Computed values

crystal, system, functional, remark, result
Ru(0001) (clean surface), "reaction HfCp2Me2 → C12H15Hf* + H* (by C-H scission; HfCp2Me2 = bis(cyclopentadienyl)dimethylhafnium) at a full inhibitor layer of butanal (bound by butanal → C4H7O* + ½ H2; 3.8 per nm²), less one molecule per cell,, in-plane cell area 1.57 nm², pressure of the gas 10 Pa", transition-state theory on optB88-vdW//r²SCAN+rVV10, not checked against measurements; an unconfirmed saddle; with estimated vibrations, "Ea(from adsorbed state, 250 °C) in the Arrhenius rate law 0.20 eV; lg(k/s⁻¹) for the reaction starting from the adsorbed state, 250 °C 8.6; log10 of the reverse rate constant in s⁻¹ at 250 °C 7.5; base-10 logarithm of the reactive sticking coefficient, 250 °C -0.3"
amorphous HfO2 with 6.7 OH per nm², "reaction OH* + toluidine → C7H8N* + H2O (toluidine = p-toluidine), 1.19 nm² cell, gas at 10 Pa", transition-state theory on optB88-vdW//r²SCAN+rVV10, r2SCAN+rVV10 missed its lab check on sticking probabilities; one patch of a glass that a learned potential made, "common logarithm of the net per-site reaction rate in s⁻¹ at 150 °C, competition from other reactions ignored -5.6; common logarithm of the net per-site reaction rate in s⁻¹ at 250 °C, competition from other reactions ignored -1.9; common logarithm of the net per-site reaction rate in s⁻¹ at 350 °C, competition from other reactions ignored -1.1; common logarithm of the net per-site reaction rate in s⁻¹ at 450 °C, competition from other reactions ignored -0.6"
bare Cu(111), "reaction C8H20NSi* + H2O → SiMe2(nBu)(NMe2) + OH* at a full inhibitor layer of butyl(dimethylamino)dimethylsilane (bound by SiMe2(nBu)(NMe2) → SiC8H20N* + ½ H2; 1.3 per nm²), 1.48 nm² cell", r²SCAN+rVV10, this method missed its lab check on layers' densities and losses, surface reaction barrier starting from the adsorbed state 1.18 eV; ETS relative to the separated reactants 0.74 eV; E(adsorbed products) − E(separated reactants) -0.67 eV; energy of the separated products relative to the separated reactants 0.53 eV; desorption energy E_des of the gas-phase product 1.20 eV
W(110) (clean surface), "W(CO)6 adsorbed on a full inhibitor layer of (dimethylamino)trimethylsilane (bound by SiMe3(NMe2) → SiC5H14N* + ½ H2; 2.0 per nm²), 1.48 nm² supercell", r²SCAN+rVV10, -, smallest separation between an C atom of the molecule and an H atom of an inhibitor 2.64 Å; vertical distance of the precursor's W above the undisturbed layer's highest heavy atom 2.2 Å; Bader charge of the adsorbate -0.09 e
"methylated amorphous SiO2 (a model of SiOCH), with 2.8 Si-CH3 and 1.4 OH per nm², carrying the product of O-H* + Mo(PhEt)2 → O-Mo(PhEt)(PhEt·H)*", "reaction Mo(PhEt)(PhEt·H)* + H2 → MoH(PhEt)* + PhEt·H2, 1.45 nm² supercell", ωB97M-V//r²SCAN+rVV10, not checked against measurements; a lower path may exist; one patch of a glass that a learned potential made; the precursor's own reaction is doubtful; the slab may have a lower form, surface reaction barrier starting from the adsorbed state 1.22 eV; ETS relative to the separated reactants 1.13 eV
bare TiN(100), "reaction [C3H7O]* + MoO2Cl2 → Cl* + [C3H7O]MoO2Cl at a full inhibitor layer of isopropanol (bound by iPrOH → C3H7O* + ½ H2; 5.0 per nm²), 1.78 nm² cell", rev-vdW-DF2//r²SCAN+rVV10, "not checked against measurements; from a constrained structure, not a true saddle; the products lie above the transition state; the top may be a constrained point on the way into the layer", ETS relative to the separated reactants 0.46 eV
"bare Mo(110) surface against a GaN(0001) surface with mixed OH/H2O termination, three OH for every H2O on the top Ga atoms", "initial uptake of MoCl5 with no inhibitor, p_precursor = 10 Pa", transition-state theory on optB88-vdW//r²SCAN+rVV10 (no better than guessing on published processes), "r2SCAN+rVV10 missed its lab check on sticking probabilities; first steps on ideal surfaces, not a film's selectivity; the slab has a lower form; this approach missed its lab check on selectivity; uptake on GaN is rough; uptake on Mo(110) may be too high", log10 of the ratio of the uptake rate on Mo(110) to that on GaN at 250 °C 0.5; log10 of the ratio of the uptake rate on Mo(110) to that on GaN at 400 °C 1.9; log10 of the ratio of the uptake rate on Mo(110) to that on GaN at 550 °C 2.8
amorphous Al2O3 with 7.2 OH per nm², "reaction O-[C3H9Si]* + MoO2(acac)2 → O-MoO(acac)2(O[C3H9Si])* (MoO2(acac)2 = bis(acetylacetonato)dioxomolybdenum) at a full inhibitor layer of (dimethylamino)trimethylsilane (bound by SiMe3(NMe2) + H* → SiC3H9* + C2H7N; 2.7 per nm²), less one molecule per cell,, 1.11 nm² cell, gas at 10 Pa", transition-state theory on rev-vdW-DF2//r²SCAN+rVV10, not checked against measurements; an unconfirmed saddle; crowded by its periodic images; one patch of a glass that a learned potential made; the slab has a lower form; with estimated vibrations, "lg(k/s⁻¹) for the reaction starting from the adsorbed state, 250 °C -11.8"